trinickel silicide/silicon (110) interface, with Er segregated at the interface by r2SCAN with HSE06 band edges (remark: this method failed its lab check; 4f levels left out) -> E$_{c}$ − E$_{F}$ at the interface 0.32 eV, E$_{F}$ − E$_{v}$ at the interface 0.80 eV
P41212 Ti5Si4(101) on R-3c AlF3(01-12) by r2SCAN+rVV10 with HSE06 band edges (remark: this method failed a lab check: a barrier's change between two metals on one substrate) -> E$_{c}$ − E$_{F}$ at the interface 2.88 eV, E$_{F}$ − E$_{v}$ at the interface 7.87 eV
phosphorene on WS2 by r2SCAN+rVV10 with HSE06 band edges -> conduction band offset of phosphorene with respect to WS$_{2}$ -0.017 eV
amorphous Si0.8Ta0.2O2.1 on 4H-SiC by dielectric-dependent PBE0 (remark: a learned potential made the glass) -> calculated energy gap of the insulator 8.245 eV
Ibam SiSe2(110) on F-43m ZnS(110) by r2SCAN+rVV10 with HSE06 band edges -> valence band offset of SiSe$_{2}$ with respect to ZnS 0.02 eV, conduction band offset of SiSe$_{2}$ with respect to ZnS -0.72 eV
SrAg$_{5}$ (10-10) grown on germanium monosulfide (100) by r2SCAN+rVV10 -> shortest nearest-neighbour distance across the interface 2.70 Å, dipole-induced potential shift at the interface -0.95 eV
lanthanum niobate (010) grown on RbLaO$_{2}$ (10-14) by r2SCAN+rVV10 -> interface separation energy 0.97 J m⁻², shortest nearest-neighbour distance across the interface 2.37 Å, dipole-induced potential shift at the interface 2.17 eV
lanthanum monosulfide/zinc oxide (0001) interface by DFT-r2SCAN -> interfacial energy γ -1.56 J m⁻²
amorphous Y2O3 on InAs by dielectric-dependent PBE0 (remark: a learned potential made the glass; this method failed its lab check) -> calculated energy gap of the insulator 5.463 eV
Nb$_{2}$Se$_{3}$ (10-1) grown on hexagonal cadmium sulfide (10-10) by r2SCAN+rVV10 -> shortest nearest-neighbour distance across the interface 2.90 Å, dipole-induced potential shift at the interface -0.46 eV
V$_{3}$Pt/boron arsenide (110) interface by DFT-r2SCAN -> interfacial energy γ 1.09 J m⁻²
rhombohedral lanthanum aluminate (11-20) grown on indium tantalate (110) by r2SCAN+rVV10 -> interface separation energy 2.02 J m⁻², shortest nearest-neighbour distance across the interface 1.91 Å, dipole-induced potential shift at the interface 0.25 eV
Al$_{6}$Ge$_{5}$ (10-11)/yttrium tantalate (001) by r2SCAN+rVV10 with HSE06 band edges -> valence band offset of Al$_{6}$Ge$_{5}$ with respect to YTaO$_{4}$ 4.97 eV, conduction band offset of Al$_{6}$Ge$_{5}$ with respect to YTaO$_{4}$ 0.15 eV
NaTa0.25Nb0.75O3/SrTiO3 on NaTa0.25Nb0.75O3(001) by a dielectric-dependent hybrid + spin-orbit coupling -> valence band offset of NaTa$_{0.25}$Nb$_{0.75}$O$_{3}$ with respect to SrTiO$_{3}$ -0.490 eV, calculated band gap of NaTa$_{0.25}$Nb$_{0.75}$O$_{3}$ 3.685 eV, calculated band gap of SrTiO$_{3}$ 3.484 eV
Nb$_{3}$Pt (100) grown on titanium aluminum carbide 312 (0001) by r2SCAN+rVV10 -> interface separation energy 4.65 J m⁻², shortest nearest-neighbour distance across the interface 2.70 Å, ΔΦ (Nb$_{3}$Pt relative to Ti$_{3}$AlC$_{2}$) -0.33 eV
ruthenium/AlGaSb$_{2}$ (110) interface by DFT-r2SCAN -> interfacial energy γ 0.95 J m⁻²